Computed values

Y3Ag2Ga (P4/mmm, no. 123)
functional: r²SCAN
mean Bader atomic volume of yttrium: 17.2 Å3
mean Bader atomic volume of silver: 30.0 Å3
mean Bader atomic volume of gallium: 29.2 Å3

Ba2PtAg (P21/m)
functional: r²SCAN
ε2^inter(3 eV): 9.3
ε2^inter(5 eV): 3.8

Ti5TaC5 (C2/m)
functional: r²SCAN
average interband contribution to Im(ε) in the 800–2500 nm range: 27

Pd8AlSb2 (C2/m)
functional: r²SCAN
unscreened Drude plasma frequency ħω_p: 4.47 eV
lowest of the three principal unscreened plasma energies: 3.67 eV
quasi-static Q_LSPR (−ε1/ε2) at 633 nm: 0.29
opaque-surface solar absorptance α_sol: 38 %
daylight transmittance of a 10 nm film: 28 %
spectral width of the hyperbolic regime: 0.00 eV